First-principles data

According to r²SCAN on r²SCAN+rVV10 geometries, a C atom (bonded to H, N and C; one of 2 alike) of intact adsorbed pyridine on amorphous SiO2 with 4.1 F per nm² (coverage 0.69 per nm²) (remark: one small patch, and a learned potential made the glass; the surface is metastable, as it has a lower form) has a ground-state Bader charge of C of 0.56 e, a QTAIM charge of C in the presence of the core hole, including the hole's charge of -0.68 e, a ΔN_Bader of the adsorbate (core-hole state minus ground state, overestimates charge transfer) of 0.10 and a highest minus lowest initial-state C 1s core-level shift (CLS) among like atoms of 0.09 eV.